We ran phonons alone in r2SCAN, at 300 K on hexagonal Cu4Ge2Zr3 (space group P-62m, hexagonal) and found that its electron MFP at room temperature (r²SCAN, incl. SOC correction if any) is 5.3 nm and its intrinsic (phonon-limited) resistivity ρ at room temperature is 77.25 uOhm cm.
When monoclinic GaGe2La2 (space group C2/m, monoclinic) is calculated with phonons alone in r2SCAN, at 300 K, the electron MFP at room temperature (r²SCAN, incl. SOC correction if any) is 7.2 nm and the intrinsic (phonon-limited) resistivity ρ at room temperature is 87.31 uOhm cm.